Calculations on oxygen on a carbon site at an antiphase domain boundary lying on (110) in cubic SiC (silicon carbide) (F$\bar{4}$3m) (after sliding sideways from the ideal structure, charge 0) with PBEsol on r2SCAN geometries (remark: not checked against measurements) yield a segregation energy at the site closest to the fault plane (negative = bound) of -1.123 eV.
With r2SCAN, we obtain for P_Ru at the (10$\bar{1}$1) CTB in hexagonal Ru (ruthenium) (P6$_3$/mmc) (remark: not checked against measurements) an E$_{seg}$ at the tighter in-plane site of the fault, negative for binding of -1.114 eV.